Computed values

[PBEsol on r2SCAN+rVV10 geometries] P4mm PbTiO3(001) ferroelectric capacitor with SrO-terminated SrRuO3(001) top and bottom electrodes in short circuit, 17 cation planes thick, ending in TiO2, cubic perovskite SrRuO3 strained to fit the film, abrupt single-domain model, with Sn in place of all the outermost cations at its top interface, polarized toward the top interface (remark: not checked against measurements; sensitive to spin; a band edge is near the Fermi level in r2SCAN+rVV10, so carriers may spill into the film; sensitive to spin in the reference capacitor; carriers spilled into the film in r2SCAN+rVV10, so barriers and fields reflect a pinned band edge, not the interface in the reference capacitor): top-interface n-type SBH change from its stoichiometric value = -0.03 eV
[LDA on r2SCAN+rVV10 geometries] shorted FeCAP made of (111)-oriented Pca21 Hf0.5Zr0.5O2 and Ru(0001) electrodes, cation-ordered monodomain film of 6 cation layers, hcp Ru strained to the film lattice, sharp interfaces, P relative to cubic fluorite, top interface with 1/4 excess O per terminal cation, P toward the bottom electrode (remark: not checked against measurements): top-interface n-type SBH change from its stoichiometric value = 0.09 eV
[LDA on r2SCAN+rVV10 geometries] polar Pca2_1 Hf0.5Zr0.5O2(001) slab between the Ti faces of two TiN(111) electrodes shorted together, 8 cation planes thick, ordered alloy, rock-salt TiN strained to fit the film, abrupt single-domain model, polarization counted from cubic fluorite, with 1/2 O removed for each outermost cation at its top interface, polarized away from the top interface (remark: not checked against measurements; the film became distorted at an interface; the reference film became distorted at an interface): top-interface n-type SBH change from its stoichiometric value = 0.15 eV
[LDA on r2SCAN+rVV10 geometries] shorted FeCAP made of (001)-oriented Pca21 Hf0.5Zr0.5O2 and Mo(110) electrodes, 8 cation planes thick, ordered alloy, bcc Mo strained to fit the film, abrupt single-domain model, polarization counted from cubic fluorite, with 1/2 O removed and 1/2 N added for each outermost cation at its top interface, polarized away from the top interface (remark: not checked against measurements): top-interface n-type SBH change from its stoichiometric value = -0.09 eV
[RPBE on r2SCAN+rVV10 geometries] shorted FeCAP made of (001)-oriented Pca21 Hf0.5Zr0.5O2 and W(110) electrodes, 8-cation-layer monodomain film, cation-ordered, sharp interfaces, bcc W electrodes strained to the film lattice, 1/2 excess O per terminal cation at the top interface, P referenced to cubic fluorite and directed away from the top electrode (remark: not checked against measurements): top-interface n-type SBH change from its stoichiometric value = 0.05 eV
[r2SCAN+rVV10] Pt(111)/w-Al0.67Sc0.33N(0001)/Pt(111) capacitor in short circuit, 8 cation planes thick, ordered alloy with zigzag chains of the rarer cation, fcc Pt strained to fit the film, abrupt single-domain model, with Si in place of all the outermost cations at its top interface, polarized away from the top interface (remark: not checked against measurements): top-interface n-type SBH change from its stoichiometric value = -0.12 eV
[RPBE on r2SCAN+rVV10 geometries] Al(111)/w-Al0.67Sc0.33N(0001)/Al(111) capacitor in short circuit, 8 cation planes thick, ordered alloy with zigzag chains of the rarer cation, fcc Al strained to fit the film, abrupt single-domain model, with 2/3 N added for each outermost cation at its top interface, polarized away from the top interface (remark: not checked against measurements; an electrode reconstructed; an electrode reconstructed in the reference capacitor): top-interface n-type SBH change from its stoichiometric value = 0.00 eV
[RPBE on r2SCAN+rVV10 geometries] a shorted capacitor of tetragonal (P4mm) PbTiO3 (001) between Pt(001) electrodes, 17 cation planes thick, ending in PbO, fcc Pt strained to fit the film, abrupt single-domain model, with La in place of all the outermost cations at its top interface, polarized away from the top interface (remark: not checked against measurements; a band edge is near the Fermi level in r2SCAN+rVV10, so carriers may spill into the film): top-interface n-type SBH change from its stoichiometric value = 0.44 eV
[r2SCAN+rVV10] P4mm BaTiO3(001) ferroelectric capacitor with RuO2-terminated SrRuO3(001) top and bottom electrodes in short circuit, 17 cation planes thick, ending in BaO, cubic perovskite SrRuO3 strained to fit the film, abrupt single-domain model, with Pb in place of all the outermost cations at its top interface, polarized toward the top interface (remark: not checked against measurements; sensitive to spin; sensitive to spin in the reference capacitor): top-interface n-type SBH change from its stoichiometric value = 0.04 eV